{"compound": "single platinum solute atom on a substitutional site 2.1 Å below the (0001) surface of ruthenium", "method": "r2SCAN+rVV10 on rescaled rev-vdW-DF2 geometries", "remark": "the same calculation in rev-vdW-DF2 missed its lab check on pure metals", "ΔE_sub (Pt from Pt(s), Ru to Ru(s)) [eV]": 0.29, "seg. energy (ref. like site at depth 4.2 Å, negative favors this site) [eV]": 0.38}
{"compound": "Si(111) covered by 1 ML F (one per top Si atom)", "system": "etch step (*Si)2SiF2 → the surface without it + SiF2(g) (SiF2 leaving; once the site has reacted with 1 F2), cell area 1.15 nm²", "method": "transition-state theory on rev-vdW-DF2//r2SCAN+rVV10", "remark": "r2SCAN+rVV10 missed its lab check on barriers; a lower path may exist; an adsorbed atom starts beneath the surface; the products lie above the transition state", "log10[k(25 °C)/s⁻¹] for crossing the barrier": -18.8, "log10[k(250 °C)/s⁻¹] for crossing the barrier": -4.1, "log10[k(600 °C)/s⁻¹] for crossing the barrier": 3.8}
{"compound": "gaseous CoCl2(py)⁺", "system": "quintet, cation of: dichloro(pyridine)cobalt", "method": "B2GP-PLYP-D3(BJ)//ωB97X-D3(BJ)", "remark": "the triplet is spin-contaminated, so the true gap may differ much", "ΔE_elec(triplet − quintet) [eV]": 0.63}
{"compound": "pristine α-Al2O3(0001)", "system": "surface Al atom (bonded to 3 O, and to F of the adsorbate; 0.2 Å above the adsorbate-free surface's top heavy atom) beside intact adsorbed octafluorocyclobutane, adsorbate coverage of 0.73 per nm²", "method": "PBEsol ΔSCF on r2SCAN+rVV10 geometries", "remark": "its lab check passed, but had no case like this", "Al 2p3/2 chemical shift referenced to the substrate's own Al 2p3/2 line [eV]": 0.46}
{"compound": "interstitial H in amorphous Ga-Zn oxide (Ga:Zn = 1:5)", "system": "150-atom sample no. 3, Fermi level at the conduction band minimum, against ½H2", "method": "DD-PBE0", "remark": "a learned potential made the glass; the activation energy is too high, to judge by measurements", "E_form,min + E_mig (long-range), charge +1 [eV]": 0.83}
{"compound": "a-InGaZnO4", "system": "Zn atom (bonded to 4 O; 2.60 Å from the defect) at interstitial H (charge +1; as a hydroxyl; nearest metals Ga at 2.4 Å, Zn at 2.6 Å, Ga at 2.6 Å, Ga at 3.1 Å and Zn at 3.1 Å)", "method": "LAK on r2SCAN geometries", "remark": "such values missed their lab check; a learned potential made the glass", "⁶⁷Zn quadrupolar coupling constant C_Q [MHz]": 23.4}
{"compound": "amorphous Ga-Zn-O with Ga:Zn = 1:1", "system": "Ga atom (neighbours O at 1.83, 1.84, 1.87 and 1.93 Å; nearest metal Zn at 3.07 Å; 4.59 Å from the defect) at an O vacancy (charge +1; the missing O was bonded to 2 Ga and 1 Zn; nearest metals Ga at 1.7 Å, Ga at 2.9 Å, Zn at 3.0 Å, Ga at 3.0 Å and Ga at 3.7 Å)", "method": "HSE06 on r2SCAN geometries", "remark": "not checked against measurements; a learned potential made the glass; this method's Ga and In couplings were 30 to 70% too small in two measured radicals; the isotropic part lacks core polarization; this form is never the stable one in HSE06", "⁶⁹Ga isotropic hyperfine coupling constant [MHz]": 80.8, "gallium-69 principal hyperfine value of least magnitude [MHz]": 78.2, "intermediate-magnitude principal component of the gallium-69 hyperfine interaction [MHz]": 78.8, "largest-magnitude principal value of the ⁶⁹Ga hyperfine tensor [MHz]": 85.3}
{"compound": "the gas-phase reaction Ru(C2H5)Cp(CO)2 + cyclo[OSiH2OSiH2OSiH2] → Ru(OSiH2OSiH2OSiH2CH2CH3)Cp(CO)2", "system": "second reactant: a molecular model of a siloxane ring of three Si; surface modeled: silica", "method": "ωB97M-V//ωB97X-D3(BJ)", "remark": "not checked against measurements", "enthalpy change from reactants to products at 298 K [kJ mol⁻¹]": 65.1, "reaction Gibbs free energy (T = 100 °C, p = 1 bar) [kJ mol⁻¹]": 125.1, "reaction Gibbs free energy (T = 200 °C, p = 1 bar) [kJ mol⁻¹]": 142.6, "reaction Gibbs free energy (T = 300 °C, p = 1 bar) [kJ mol⁻¹]": 160.0, "reaction Gibbs free energy (T = 400 °C, p = 1 bar) [kJ mol⁻¹]": 177.5}
{"compound": "the second transition state in the aqueous cleavage of the Si-Si bond of Si(OH)3-SiH3 (a cluster model of silicon) by HF", "system": "6 further explicit waters, etchant at 1 mol/L, associative path; at this point: Si-Si breaks and H transfer", "method": "B3LYP-D4/C-PCM", "Si–Si_LG distance (LG: leaving group) [Å]": 3.239, "imaginary-mode frequency ν_i (magnitude) [cm⁻¹]": 128}
{"compound": "reactant complex of the gas-phase ligand exchange Nb((CH3)3CN)(N(CH3)2)3 + BH3 → NbH((CH3)3CN)(N(CH3)2)2 + BH2N(CH3)2", "system": "spin singlet", "method": "ωB97X-D3(BJ)", "Nb–N distance (bond broken in the reaction) [Å]": 1.97, "Mayer bond order for the niobium–nitrogen bond that undergoes cleavage in the reaction": 1.03, "B–H distance (bond broken in the reaction) [Å]": 1.26, "Mayer bond order for the boron–hydrogen bond that undergoes cleavage in the reaction": 0.71, "Nb–H distance (bond formed in the reaction) [Å]": 2.12, "Mayer bond order of the Nb–H bond formed in the reaction": 0.28}
{"compound": "a (001) superlattice of perovskite SrTiO3 and CaTiO3", "system": "1 and 1 cation planes in turn, stress-free, space group Pmc21, pseudocubic axes a ≤ b", "method": "PBEsol", "remark": "the same calculation in r2SCAN+rVV10 missed its lab check; the cell is polar, so this may be a frozen ferroelectric's response; omits the quantum motion that keeps real SrTiO3 non-polar", "frequency of the soft mode polarized along a [cm⁻¹]": 100, "soft TO mode frequency for E ∥ b [cm⁻¹]": 100, "ω_soft (E ∥ c) [cm⁻¹]": 66, "relative weight of the soft mode in the phonon part of the permittivity (E ∥ a)": 0.37, "soft-mode fraction of the ionic dielectric constant along b": 0.37, "fractional soft-mode contribution to ε_ion along c": 0.93}
{"compound": "P4mm BaTiO3(001) ferroelectric capacitor with SrO-terminated SrRuO3(001) top and bottom electrodes in short circuit", "system": "17 cation planes thick, ending in TiO2, cubic perovskite SrRuO3 strained to fit the film, abrupt single-domain model, with Hf in place of all the outermost cations at its top interface, polarized toward the top interface", "method": "RPBE on r2SCAN+rVV10 geometries", "remark": "not checked against measurements; a band edge may be pinned at the Fermi level", "Φ_n(top interface) − Φ_n(stoichiometric top interface) [eV]": -0.03}
{"compound": "orthorhombic KAu3Sn3", "space_group": "Pmmn", "system": "r²SCAN geometry, a < b < c setting", "method": "r2SCAN + spin-orbit coupling + Boltzmann transport with a constant mean free path", "remark": "the same calculation in r2SCAN missed its lab check", "ordinary low-field Hall coefficient R_H for B ∥ a at 295 K (negative for electrons) [×10⁻¹⁰ m³/C]": 0.876, "low-field ordinary Hall constant at 295 K for a field applied along the b direction (positive if hole-like) [×10⁻¹⁰ m³/C]": -2.07, "low-field ordinary Hall coefficient R_H at 295 K for B ∥ c [×10⁻¹⁰ m³/C]": -1.22, "orientation-averaged normal Hall coefficient at 295 K (low field, negative for n-type conduction) [×10⁻¹⁰ m³/C]": -0.805}
{"compound": "amorphous SiO2 surface with an OH density of 4.1 nm⁻²", "system": "HfCl4 adsorbed on a full inhibitor layer of 1,2,4-triazole (bound by triazole + OH* → C2H2N3* + H2O; 3.4 per nm²), supercell area of 1.45 nm²", "method": "r2SCAN+rVV10", "remark": "not checked against measurements; one patch of a glass that a learned potential made; the slab has a lower form", "E_ads of the molecule (negative = bound) [eV]": -1.59}
{"compound": "bare Mo(110)", "system": "reaction Mo(PhEt)2 → C16H19Mo* + H* (by C-H scission; Mo(PhEt)2 = bis(ethylbenzene)molybdenum) at a full inhibitor layer of acetylacetone (enol) (bound by Hacac → C5H7O2* + ½ H2; 3.3 per nm²), 1.54 nm² cell", "method": "optB88-vdW//r2SCAN+rVV10", "remark": "not checked against measurements", "TS energy relative to separated reactants [eV]": 1.54, "reaction barrier from the adsorbed state [eV]": 2.48, "transition-state energy difference between the inhibited and uninhibited surfaces (inhibited − uninhibited, each at its best site) [eV]": 4.41, "reaction energy before product desorption, relative to the separated reactants [eV]": 0.66}
{"compound": "an O vacancy holding one H in amorphous In-Zn oxide (In:Zn = 5:1)", "system": "charge -1, with H bonded to In at 1.73 Å, In at 2.19 Å, and 2.33 Å from the nearest O", "method": "r²SCAN", "remark": "a learned potential made the glass; this method's wavenumbers just missed their lab check", "highest hydrogen mode frequency, harmonic [cm⁻¹]": 1765, "Bader net charge on hydrogen [e]": -0.40}
{"compound": "gas-phase dissociative ionization e⁻ + Zr(NEtMe)3 → Zr(NEtMe)2 + NEtMe⁺ (rearranged) + 2 e⁻", "method": "ωB97M-V//ωB97X-D3(BJ)", "remark": "not checked against measurements; a ground state's spin is unsure; spin-contaminated", "0 K thermochemical threshold energy [eV]": 8.99}
{"compound": "Pca2_1 HfO2:Zr (50% of cation sites) with the dopants placed in successive adjacent cation planes perpendicular to the polar phase's c axis", "system": "zero stress, Hf16Zr16O64 supercell, homogeneous polarization switching via the tetragonal phase", "method": "HSE06 on r2SCAN+rVV10 geometries", "remark": "not checked against measurements", "energy barrier to polarisation reversal, ΔE_b [meV per formula unit]": 59.5}
{"compound": "AlN(0001) with Al on-top site coverages θ(OH) = 0.75 and θ(H2O) = 0.25", "system": "band of the rock of OH2 bonded to Al (3 modes per cell), simulation cell of 1.0 nm²", "method": "PBEsol", "remark": "not checked against measurements; the slab has an unscreened polarization field; rough, from few k-points", "per-cell infrared absorption intensity summed over x and y in the surface plane [km/mol]": 1000}
{"compound": "Si32P4O74 model of phosphosilicate glass with one phosphorus atom per eight silicon atoms", "system": "one Kr atom", "method": "transition-state theory on r2SCAN on r2SCAN+rVV10 geometries", "remark": "not checked against measurements; the glass is a bond-switching model; uncertain by an order of magnitude or more; a real film may be far more permeable; in some cells the gas only turns or shifts at the saddle, or counted from a lower form of the glass", "log₁₀[P/(mol m⁻¹ s⁻¹ Pa⁻¹)] for the dilute gas at 25 °C, 5-cell median": -45.4, "log₁₀[P/(mol m⁻¹ s⁻¹ Pa⁻¹)] for the dilute gas at 200 °C, 5-cell median": -33.9, "log₁₀[P/(mol m⁻¹ s⁻¹ Pa⁻¹)] for the dilute gas at 400 °C, 5-cell median": -28.1, "log₁₀[P/(mol m⁻¹ s⁻¹ Pa⁻¹)] for the dilute gas at 900 °C, 5-cell median": -22.2}
{"compound": "IrCl(CO)⁻(g) → Ir(CO)(g) + Cl⁻(g)", "method": "ωB97M-V//ωB97X-D3(BJ)", "remark": "not checked against measurements", "D(0 K) [eV]": 3.06}
{"compound": "F-loss channel forming SnFBr2⁻ in DEA to gaseous SnF2Br2", "method": "ωB97M-V//ωB97X-D3(BJ)", "remark": "not checked against measurements", "0 K thermochemical threshold energy [eV]": 0.50}
{"compound": "C2H6(ads) → 2 CH3(ads) on Al3Ti(110) with Al termination", "method": "rev-vdW-DF2", "remark": "this method missed its lab check", "energy barrier for the surface reaction from the adsorbed initial state [eV]": 2.65, "TS energy vs. gas-phase reactant [eV]": 2.45}
{"compound": "reaction Ti(N(CH3)2)2N* + H* → Ti(N(CH3)2)N* + HN(CH3)2* on N/Ti-terminated TiN(100)", "method": "optB88-vdW//rev-vdW-DF2", "remark": "this method puts whole depositions too far uphill", "reaction energy with each species adsorbed separately [eV]": 1.03}
{"compound": "gas-phase dissociation GaEt → Ga + C2H5", "method": "ωB97M-V//ωB97X-D3(BJ)", "remark": "not checked against measurements", "dissociation energy at 0 K [eV]": 2.39}
{"compound": "wurtzite GaN", "space_group": "P63mc", "system": "Ta on Ga's site, in the growth that favours it most, with chemical potentials relative to the elements of -1.4 eV for Ta and 0 eV for Ga", "method": "r2SCAN with HSE06 band edges + a polaron self-interaction correction", "remark": "not checked against measurements", "ΔE_f(q = +1) with the Fermi energy at the VBM [eV]": 0.16}
{"compound": "α-Ga2O3", "space_group": "R-3c", "system": "Pd atom occupying a Ga lattice site", "method": "r2SCAN with HSE06 band edges", "remark": "such peaks were too low in GaN", "emission peak energy for radiative hole capture in charge state 0 [eV]": 1.90}
{"compound": "[Ce(C2O4)(H2O)6]+ in aqueous media", "system": "dodecahedral, doublet, ligand bound by 2 carboxyl O; ligand, in any protonation state: oxalate", "method": "B3LYP-D4/C-PCM with no outer waters", "shortest distance from Ce to a coordinated carboxyl O atom [Å]": 2.418, "greatest interatomic distance between cerium and a carboxyl oxygen bonded to it [Å]": 2.457, "r_min(Ce–O_water) [Å]": 2.581, "d_max(Ce–OH2) [Å]": 2.619}
{"compound": "gaseous NO2", "system": "name: nitrogen dioxide", "method": "binary-encounter-Bethe (BEB) theory on Hartree-Fock orbitals with an ωB97M-V threshold", "remark": "not checked against measurements", "electron-impact TICS at 100 eV [Å²]": 3.95, "electron-impact TICS at 200 eV [Å²]": 3.54, "electron-impact TICS at 500 eV [Å²]": 2.29, "electron-impact TICS at 1000 eV [Å²]": 1.44}
{"compound": "wurtzite Al0.75Sc0.25N doped with Zr (6.25% of cation sites), charge-compensated by cation vacancies (2.08% of cation sites)", "system": "zero pressure, one Al32Sc12Zr3N48 SQS", "method": "r2SCAN+rVV10", "remark": "this method missed its lab check", "thickness-mode electromechanical coupling coefficient kt² [%]": 19.8}
{"compound": "tBuOH adsorbed on bare anatase TiO2(101)", "system": "coverage 0.86 per nm², intact", "method": "r2SCAN+rVV10", "energy of adsorption, negative when adsorption is favorable [eV]": -1.29}
{"compound": "4H-SiC", "space_group": "P63mc", "system": "Li on C's site, 4H polytype, quasi-cubic (k) C site, charge -1, Li relaxed off the site, like an interstitial beside a vacancy, no free-carrier scattering, 1e20 defects/cm³", "method": "r2SCAN + T-matrix and Boltzmann transport", "remark": "this method missed its lab check on dopants that give free carriers; the defect's scattering is probably a little low", "phonon thermal conductivity normal to the c-axis at room temperature [W m⁻¹ K⁻¹]": 209, "lattice thermal conductivity along the c axis at room temperature [W m⁻¹ K⁻¹]": 184}